NpO2 in Fm-3m by r²SCAN -> net magnetization 1.0 Bohr magnetons per atom
La₂IrSi₃ in P6/mmm, no. 191 by PBE -> calculated band-gap energy 0.0 eV
lithium hexafluorosilicate in P-31m, no. 162 by r²SCAN -> mass per unit volume 3.20 g/cm³, decomposition energy ΔEd (compound minus competing phases) 29 meV per atom, cohesion energy 4.81 eV/atom; vs measured: Li2SiF6 (hexagonal, P321): density = 2.8 g/cm³
NaCuSe in P4/nmm, no. 129 by r²SCAN -> formation enthalpy -0.7 eV/atom
LuYCl₆ in P-6, no. 174 by HSE06 -> calculated band-gap energy 5.2 eV
HfSeS in P2₁/m, no. 11 by r²SCAN+rVV10 -> mass per unit volume 6.69 g/cm³, decomposition energy ΔEd (compound minus competing phases) 2 meV per atom, cohesion energy 5.83 eV/atom
MnGaGe in P4/nmm, no. 129 by r²SCAN+rVV10 -> formation enthalpy -0.1 eV/atom
Ti₅SiSb₂ in I4/mcm, no. 140 by PBE -> volume per atom 17 Å^3/atom
Be₂MnO₃ in Cc, no. 9 by r²SCAN+U -> site magnetic moment (max.) 3.92 Bohr magnetons, Js 0.00 T, E(lowest non-FM order) − E(FM) -146 meV per magnetic atom
Rb₂TiH₆ in P-6m2, no. 187 by r²SCAN -> volume per atom 20 Å^3/atom
RhSi in P21/c by PBE -> mass per unit volume 8.09 g/cm³, decomposition energy ΔEd (compound minus competing phases) 13 meV per atom, cohesion energy 5.95 eV/atom, N(EF) 0.08 per eV per atom; vs measured: RhSi (B20, P213): density = 8.5 g/cm³ (X-ray density)
Ag₂CuNbSe₄ in I222, no. 23 by vdW-DF-cx -> mass per unit volume 6.32 g/cm³, decomposition energy ΔEd (compound minus competing phases) 52 meV per atom